Computed values

DFT (PBEsol) predicts that Ti₂NbSn(331) surface in Fm-3m has a work function φ of 4.2 eV.

DFT (r2SCAN) predicts that Zn₂SiSe₄ in I-42m has a lattice thermal conductivity along the a axis at 300 K from the Boltzmann transport equation with r2SCAN of 6.40 W/m-K, a component of the lattice thermal conductivity tensor along b at 300 K (DFT-r2SCAN, BTE) of 6.40 W/m-K, a lattice thermal conductivity κ_L in the c direction at 300 K from the phonon BTE with the r2SCAN functional of 9.81 W/m-K, a phonon mean free path at which the normalized cumulative κ_L reaches 0.5 (BTE with r2SCAN, T = 300 K) of 96.7 nm, a directionally averaged lattice thermal conductivity κ_l at 300 K for a monoisotopic composition (Peierls–Boltzmann equation, r2SCAN) of 7.75 W/m-K and a four-phonon contribution to the total scattering rate of heat-carrying phonons at 300 K (BTE, r2SCAN) of 8.9 %.

DFT (r2SCAN) gives Ti₃WN₆ in Cmc2₁ a maximum directional lattice thermal conductivity at 300 K from the Boltzmann transport equation with r2SCAN of 6.54 W/m-K.

hybrid DFT (HSE06) predicts that inverse spinel MgIn₂O₄ in P4₁22 has a calculated direct gap E_g^dir of 3.07 eV.